Calculated properties

- InGa2TeSe2 [P3m1], neutral Ga vacancy (next to 1 In and 3 Se), 48-atom cell, from the pure elements: HSE06+D3(BJ) (remark: doubtful: it includes the strain energy of another functional's geometry) formation energy 2.73 eV
- W3GeSi5 [Fmm2], neutral W vacancy (next to 1 Ge and 9 Si), 27-atom cell, from the pure elements: DFT (PBEsol) formation energy 3.21 eV
- La₂YLuO₆ [R3, No. 146], neutral yttrium-on-lanthanum antisite (YLa) (site 1 of 2), 30-atom supercell, referenced to the pure elements: DFT (PBEsol) formation energy -0.41 eV
- Hf₆C₃N₂O [P1̄, No. 2], neutral vacant carbon site (VC) (site 2 of 2), 36-atom supercell, referenced to the pure elements: r2SCAN meta-GGA formation energy 2.93 eV
- MgCd₂Hg₂Te₅ [Cm, No. 8], neutral vacant mercury site (VHg) (site 1 of 2), 30-atom supercell, referenced to the pure elements: HSE06 hybrid DFT (remark: doubtful: it includes the strain energy of another functional's geometry) formation energy 2.82 eV
- ordered In₀.₆Al₀.₄N [Imm2, No. 44], neutral native indium interstitial (Inᵢ), 30-atom supercell, referenced to the pure elements: DFT-LDA (remark: doubtful: it includes the strain energy of another functional's geometry) formation energy 6.90 eV
- Ca₂Pt₃InAl₄ [P4̄m2, No. 115], neutral native indium interstitial (Inᵢ), 30-atom supercell, referenced to the pure elements: PET-MAD-S 1.6 (machine-learned potential) formation energy 1.44 eV
- V₅MnSi₂ [P4̄m2, No. 115], neutral vanadium-on-manganese antisite, 32-atom supercell, referenced to the pure elements: DFT-LDA (remark: doubtful: it includes the strain energy of another functional's geometry) formation energy 0.40 eV
- Zr₄CuC₂ [Cmcm, No. 63], neutral interstitial boron atom (Bᵢ), 28-atom supercell, referenced to the pure elements: DFT (PBEsol) formation energy 0.85 eV
- Cu₅Ge [C2/m, No. 12], neutral vacant copper site (VCu) (site 1 of 3), 36-atom simulation cell, Cu-rich chemical potentials: HSE06 hybrid DFT (remark: doubtful: it includes the strain energy of another functional's geometry) formation energy 0.83 eV
- V₂Ir₉Ni [P4/mmm, No. 123], neutral vacant iridium site (Va_Ir) (site 2 of 4), 48-atom supercell, referenced to the pure elements: r2SCAN meta-GGA formation energy 3.02 eV
- Ga₆AlAs₆Sb [R3m, No. 160], neutral vacant arsenic site (VAs) (site 5 of 6), 42-atom supercell, referenced to the pure elements: OFR2 (remark: doubtful: it includes the strain energy of another functional's geometry) formation energy 3.48 eV
- Sc4Ir2Pt [R-3m], neutral Ir vacancy, 28-atom cell, from the pure elements: DFT-LDA (remark: doubtful: it includes the strain energy of another functional's geometry) formation energy 2.99 eV
- Au₃Cu₇Ga₄ [P1̄, No. 2], neutral gold-on-gallium antisite (AuGa) (next to 4 Au and 6 Cu), 28-atom supercell, referenced to the pure elements: r2SCAN meta-GGA formation energy 0.15 eV
- La₃Au₈Al₃ [P1̄, No. 2], neutral vacant aluminum site (VAl) (5-fold site), 28-atom supercell, referenced to the pure elements: HSE06 hybrid DFT (remark: doubtful: it includes the strain energy of another functional's geometry) formation energy 1.84 eV
- TaNbW₂Co₈ [P3m1, No. 156], neutral vacant cobalt site (VCo) (site 2 of 4), 36-atom supercell, referenced to the pure elements: DFT (PBEsol) (remark: doubtful: the cells may be in different spin or electronic states, so their differences needn't come from the stated change) formation energy 2.27 eV